| formula | symmetry | system | method | remark | result |
|---|---|---|---|---|---|
| MgScS$_{2}$I | I$\bar{4}$m2 | - | DFT (PBEsol) | - | formation energy -1.39 eV per atom |
| ScPO$_{4}$ (scandium(III) phosphate) | I$\bar{4}$ | +1.6% isotropic strain within the (001) plane | PET-OMAD-S (machine-learned potential) | - | min. optical phonon freq. at Γ (imag. as negative) 53.46 1/cm |
| Sn$_{2}$GeSi$_{5}$ | R3m | - | GFN1-xTB (tight binding) | - | volume per atom 24.6 Å^3/atom |
| hafnium zirconium niobium oxide (Hf$_{2}$ZrNbO$_{8}$) | R3m | - | DFT (PBE) | doubtful | density of electronic states g(E) within roughly 0.4 eV on either side of the Fermi level 0.325 states/eV per atom |
| Ca3H2I4 | I4/mmm | - | PBE0@PBE | - | computed bandgap 4.44 eV |
| HfZrO$_{4}$ (hafnium zirconate) | P$\bar{4}$m2 | - | r2SCAN meta-GGA | - | min. optical phonon freq. at Γ (imag. as negative) 77.23 1/cm; average ε$_{∞}$ 4.902 |
| Pt4S2Se3Te3 | P3m1 | - | r²SCAN+rVV10 | - | density of electronic states g(E) within roughly 0.4 eV on either side of the Fermi level 0.281 states/eV per atom |
| hafnium tantalum niobium carbide (HfTa$_{2}$Nb$_{2}$C$_{5}$) | R$\bar{3}$m | (0001)-plane biaxial strain: -4.5%, cell clamped out of plane | DFT (PBE) | - | density of electronic states g(E) within roughly 0.2 eV on either side of the Fermi level 0.283 states/eV per atom; E$_{strain}$ 115.9 meV/atom; average in-plane stress (σ$_{xx}$ + σ$_{yy}$)/2 (tensile > 0) -39.13 GPa |
| hafnium vanadium nitride (HfVN$_{2}$) | P4/mmm | ISPIN = 1 | DFT (PBEsol) | - | density of electronic states g(E) within roughly 0.4 eV on either side of the Fermi level 0.748 states/eV per atom; ΔE with respect to the FM-initialized state 12.51 meV per V atom |
| CsAlBrF$_{2}$ | Imm2 | - | DFT (PBE) | - | volume per atom 31.3 Å^3/atom |
| Na3V6N11 | P4bm | -3% uniaxial strain along [100] | r2SCAN meta-GGA | - | cell parameter along the c axis 5.133 Å; theoretical density 3.196 g/cm³; mean nearest-neighbor separation 1.894 Å; distance from nitrogen to the closest atom in its first coordination shell 1.753 Å; distance from nitrogen to the furthest atom in its first coordination sphere 1.864 Å; average Poisson strain 0.953 % |
| AlB$_{5}$N$_{4}$P$_{2}$ | P3m1 | - | r2SCAN meta-GGA | - | direction-averaged hole mass m$_{h}$ (harmonic mean) 0.455 m_e |
| In$_{4}$NPAs$_{2}$ | P1 | - | PET-OMat-S (machine-learned potential) | - | volume per atom 24.9 Å^3/atom |
| ZrTiO4 | P21 | +3% uniaxial strain along [010], other dimensions held | DFT-LDA | doubtful | direction-averaged hole mass m$_{h}$ (harmonic mean) 1.543 m_e |
| ZnPbO2 | P4mm | - | DFT-LDA | - | shear modulus (VRH average) 17.38 GPa; polycrystalline Young's modulus (Hill) 46.48 GPa; elastic constant C$_{11}$ 132.9 GPa; elastic constant C$_{12}$ 125.5 GPa; elastic constant C$_{13}$ 23.36 GPa |
| TiSiC$_{2}$ | R3m | -1% isotropic strain within the (0001) plane | DFT (PBEsol) | - | strain along the (0001) plane normal 0.541 % |